First-principles data

formula  space group  system  theory  remark  surface energy γ [J/m^2]  experimental value
TiNiGe half-Heusler(110) slab  -  7.9 Å thick layer  r²SCAN  -  2.40  -
Ba$_{2}$Ca$_{7}$(10-11) slab  P-31m  10.1 Å thick layer  r²SCAN  -  0.48  -
fluorite-type PtAl2  Fm-3m  (311) surface, 3.6 Å film  r2SCAN+SOC  doubtful: it includes the strain energy of another functional's geometry  1.85  -
ScCo$_{6}$Ge$_{4}$Si$_{2}$(10-11) slab  P6/mmm  3.7 Å thick layer  r²SCAN  -  1.67  -
SrMg$_{2}$O$_{3}$(010) slab  Immm  4.1 Å thick layer  r2SCAN+D3(BJ)-ATM  -  1.15  -
TaPt$_{2}$Ni(100) slab  Pmmn  6.6 Å thick layer  SG4  doubtful: it includes the strain energy of another functional's geometry  2.38  -
Sc$_{4}$PdGa$_{3}$(110) slab  P4/mmm  11.7 Å thick layer  PET-OMat-S (machine-learned potential)  -  1.13  -
Ru$_{2}$Pt$_{3}$(10-11) slab  R-3m  9.4 Å thick layer  optB88-vdW  doubtful: it includes the strain energy of another functional's geometry  2.55  -
Ba2Zr3O8  C2/m  (110) surface, 11.5 Å film  r²SCAN  -  0.89  -
BaIrP(001) slab  Cmce  3.8 Å thick layer  r2SCAN+SOC  doubtful: it includes the strain energy of another functional's geometry  1.19  -
ordered Ba$_{0.5}$Sr$_{0.5}$RuO$_{3}$(100) slab  I-42m  8.3 Å thick layer  r²SCAN  -  1.26  -
Cu$_{2}$GeSTe$_{2}$(100) slab  Imm2  4.2 Å thick layer  r²SCAN  -  0.28  -
Cd3S2Se  Fdd2  (010) surface, 18.8 Å film  Stillinger-Weber (force field)  -  0.86  -
Heusler TiPd2Al  Fm-3m  (110) surface, 10.9 Å film  HSE  doubtful: it includes the strain energy of another functional's geometry  1.57  -
Y2IrNiAl  Imm2  (100) face, 4.1 Å slab  r²SCAN  -  1.37  -
Sc$_{4}$Pd$_{2}$AuIn(11-20) slab  R-3m  9.5 Å thick layer  r²SCAN  -  1.16  -
NbWMo$_{2}$(100) slab  Immm  9.5 Å thick layer  vdW-DF3-opt2  doubtful: it includes the strain energy of another functional's geometry  3.76  -
SrMg2Zn2  I4/mmm  (100) surface, 11.0 Å film  optB88-vdW  doubtful: it includes the strain energy of another functional's geometry  0.80  -
Ca$_{3}$Mg$_{2}$Al$_{7}$(100) slab  C2/m  4.6 Å thick layer  HSE03  doubtful: it includes the strain energy of another functional's geometry  0.85  -
Ga(010) slab  Cmcm  4.0 Å thick layer  TM  doubtful: it includes the strain energy of another functional's geometry  0.97  Ga (Cmce): mean surface energy 0.77 J/m² (293 K)
Pt$_{2}$GeSi$_{2}$(010) slab  P2$_{1}$/m  3.6 Å thick layer  HSEsol+SOC  doubtful: it includes the strain energy of another functional's geometry  1.23  -
Ti4AlSiC2  P-6m2  (11-20) surface, 6.1 Å film  N12  doubtful: it includes the strain energy of another functional's geometry  2.62  -
K$_{2}$NaCrH$_{6}$(110) slab  Fm-3m  8.5 Å thick layer  MACE-MPA-0+D3(BJ) (machine-learned potential)  -  0.74  -
CuSnSb(11-20) slab  P3m1  8.1 Å thick layer  HSE  doubtful: it includes the strain energy of another functional's geometry  0.60  -
InAlBSb$_{3}$(010) slab  Imm2  4.2 Å thick layer  HSE  doubtful: it includes the strain energy of another functional's geometry  0.43  -
CaTiN$_{2}$(100) slab  Pmmn  5.4 Å thick layer  optB88-vdW  doubtful: it includes the strain energy of another functional's geometry  1.52  -
Ti$_{2}$VSi$_{3}$(010) slab  Amm2  5.6 Å thick layer  HSE  doubtful: it includes the strain energy of another functional's geometry  2.25  -
Au$_{3}$Sn$_{2}$(010) slab  Fdd2  7.0 Å thick layer  LDA  doubtful: it includes the strain energy of another functional's geometry  0.97  -
Pt$_{3}$Ag$_{2}$(110) slab  I4/mmm  7.8 Å thick layer  r²SCAN  -  1.54  -
BaSr2Ca3  P4/mmm  (110) surface, 6.5 Å film  r2SCAN+SOC  doubtful: the cells may differ in a second way, such as a distortion that only some of them made, so their differences needn't come from the stated change  0.38  -
LaMnSbO$_{6}$(11-20) slab  P312  10.2 Å thick layer  SevenNet-l3i5 (machine-learned potential)  -  1.05  -
RbLiSnF$_{6}$(11-20) slab  P312  10.8 Å thick layer  r²SCAN  -  0.76  -